Computed values

In3GaAs4 (space group No. 38), S_As (site 4 of 5), 1/16 substitution; r2SCAN+rVV10 (remark: doubtful: it includes the strain energy of another functional's geometry); ΔE_sub: 0.0 eV
six-layer hexagonal barium ruthenium trioxide, Ca_Ba (site 2 of 2), 1/6 substitution; r²SCAN; density of states within about 0.4 eV of the Fermi energy: 0.665 states/eV per atom